Calculated properties

Formula	Space group	Theory	Calculated minimum vertical band gap [eV]
Sn2LaNbO6	C2/m	DFT-PBE	2.075